DFT results

Compound	Space group	Theory	Bulk modulus [GPa]
hexagonal Mo<sub>3</sub>Rh<sub>2</sub>Ni intermetallic	No. 187	SevenNet-0 (machine-learned potential)	211
Ti3Cu	Fm-3m	DFT-PBEsol	114
trigonal GaAl<sub>2</sub>P<sub>2</sub>Sb	No. 156	DFT-PBEsol	72
triclinic MgGaAlS<sub>3</sub>Te	No. 1	PET-OMAD-S+D3(BJ) (machine-learned potential)	41
trigonal ZrSn<sub>2</sub>SSe<sub>5</sub>	No. 156	rVV10	35
monoclinic magnesium mercury oxide MgHgO<sub>2</sub>	No. 15	AM05	92
rhombohedral MnCo<sub>2</sub>Sn<sub>4</sub> intermetallic	No. 166	hybrid DFT (HSE06)	130
tetragonal lead germanide PbGe<sub>9</sub>	No. 119	MACE-MPA-0 (machine-learned potential)	61
CaLaYZn	I4/mmm	PET-OMat-S (machine-learned potential)	29
tetragonal Ba<sub>2</sub>AgSbO<sub>6</sub>	No. 87	DFT-PBEsol	111
tetragonal Y<sub>2</sub>La<sub>4</sub>Pd<sub>3</sub>Pt<sub>3</sub> intermetallic	No. 139	DFT-PBEsol	93
trigonal cesium sodium iodide CsNa<sub>2</sub>I<sub>3</sub>	No. 164	PBEsol0	14
AuInAg2	P4/mmm	PET-OMat-S (machine-learned potential)	70
rock salt MgTe	-	AFQMC	53
triclinic Nb<sub>4</sub>N<sub>4</sub>S<sub>3</sub>O	No. 1	MACE-MPA-0 (machine-learned potential)	102
trigonal B<sub>4</sub>N<sub>2</sub>PAs	No. 156	DFT-PBEsol	204